Formula & Case & Method & Remark & Segregation energy from a substitutional site in bulk Cu (negative if bound) [eV] \\
\hline
fcc Cu symmetric tilt Σ5 (210)/[001] GB with Ge solute & substitutional at the most open Cu site, one solute per 0.86 nm² & DFT (r2SCAN) & this method missed its lab check & -0.24 \\